Computed values

Crystal	Symmetry	System	Theory	Remark	Result
nickel segregated at the Ru(0001)∥N-terminated WC-type TaN(0001) coincidence interface	-	most compressed Ru site substituted (one solute per 1.01 nm²), 16:13 commensurate cells, misorientation 13.9°, TaN strains 2.2% and 2.2%	r2SCAN meta-GGA	not checked against measurements; an idealized interface, with no sites tried inside the TaN	energy change on moving the solute from a substitutional site in bulk Ru to the segregation site -0.45 eV
water-induced Si–O bond scission of Si(OH)₃-OH in aqueous medium	-	1 extra explicit H2O, pure water, associative mechanism	PBE0-D3(BJ)/SMD//B3LYP-D4	this method missed its lab check	relative Gibbs energy of the pre-reactive complex (25 °C, separated reactants as zero) 8.5 kJ/mol; Gibbs energy of activation Δ‡G for TS1 measured from the isolated reactants (formation of the Si-O bond, 25 °C) 68.0 kJ/mol; Gibbs free energy change for forming the intermediate adduct from the separated reactants at 25 °C 63.5 kJ/mol; ΔG‡ of TS2 (Si–O scission with 2 H transfers, 25 °C) measured from the separated reactants 101.8 kJ/mol; G(product complex) − G(separated reactants) at 25 °C 8.7 kJ/mol
a-InGaZnO (In:Ga:Zn = 3:1:1)	-	In atom (neighbours O at 2.11, 2.14, 2.15, 2.17 and 2.21 Å; nearest metal In at 3.14 Å; 5.03 Å from the defect) at an O vacancy holding one H (charge 0; as H on metal; the missing O was bonded to 1 In and 3 Zn; nearest metals Zn at 2.0 Å, Zn at 2.0 Å, In at 2.2 Å, Zn at 2.8 Å and In at 3.0 Å)	HSE06 on r2SCAN geometries	a learned potential made the glass; it may ionize in a larger cell; this form is never the stable one in HSE06	local s spin magnetization inside the PAW sphere 0.004 electrons; p-orbital spin population in the atom's PAW sphere 0.002 electrons; n_d↑ − n_d↓ in the atom's PAW sphere 0.001 electrons
reaction of HfF₄ with HBr to form HfBrF₃ and HF in the gas phase	-	-	transition-state theory with Eckart tunneling on ωB97M-V//ωB97X-D3(BJ)	this method missed its lab check on rates	base-10 logarithm of the limiting high-pressure rate constant k_∞ in cm³ molecule⁻¹ s⁻¹ at 100 °C -15.1; base-10 logarithm of the limiting high-pressure rate constant k_∞ in cm³ molecule⁻¹ s⁻¹ at 200 °C -14.6; base-10 logarithm of the limiting high-pressure rate constant k_∞ in cm³ molecule⁻¹ s⁻¹ at 300 °C -14.2; base-10 logarithm of the limiting high-pressure rate constant k_∞ in cm³ molecule⁻¹ s⁻¹ at 400 °C -14.0
zinc blende gallium monophosphide	-	titanium dopant on a gallium site, charge -1, spin 1, about Td symmetry, nucleus: Ti with 4 P at 2.45 Å, part of the defect and with the most spin	DD-PBE0 on HSE06 geometries	-	site spin magnetisation (Voronoi-cell integration) 1.529 electrons
encounter complex of RhCl(CO)₂ and Cl₂ en route to the oxidative-addition product RhCl₃(CO)₂ in the gas phase	-	spin multiplicity 1	r2SCAN-D4//ωB97X-D3(BJ)	not checked against measurements	enthalpy relative to the separated reactants at 298 K -73.8 kJ/mol
diamond cubic elemental silicon	Fd3̄m	sulfur–sulfur defect pair (S_Si–S_Si), charge +1, spin 1/2, about D3d symmetry, nucleus: S with 3 Si at 2.29 to 2.30 Å, part of the defect, 2.29 Å from the atom with the most spin, mean of 2 alike	HSE06 hybrid DFT	probably depends on the cell's size; sensitive to the k-mesh	³³S nuclear quadrupole coupling constant 28.7 MHz; EFG asymmetry parameter η 0.00; site spin magnetisation (Voronoi-cell integration) 0.021 electrons; integrated s spin density inside the atomic PAW sphere 0.019 electrons; p-orbital spin population in the atom's PAW sphere -0.006 electrons; atomic d spin population ρ_d (PAW sphere) 0.002 electrons
carbon	Fd3̄m	germanium–magnesium defect pair (Ge_C–Mg_C), spin state with total moment 1 μB for defect charge +1 and 0 μB for defect charge 0	HISS	it has rearranged away from the named sites; such values missed their lab check	vertical emission energy for recombination of a conduction band electron with the defect in charge state +1 4.97 eV; vertical absorption energy for exciting an electron from the defect at charge 0 to the conduction band 5.53 eV; vertical optical emission energy, defect to valence band, charge 0 before capture 0.49 eV; vertical photoionization energy for hole emission from charge state +1 1.05 eV